Computed values

crystal  symmetry  case  theory  remark  segregation energy in a hexagonally stacked layer 0.3 Å from the fault centre towards the cation face [eV]  site energy at 2.2 Å from the fault center toward the anion face (hexagonal stacking) [eV]
SiC  F-43m  Sc on Si's site at the intrinsic stacking fault on (111), charge -1, relative to its site in the bulk on the polar fault's lower-energy side  PBEsol on rescaled r²SCAN geometries (VASP)  not checked against measurements; uncertain by about 0.01 eV from the potential step across the fault  -0.107  -0.003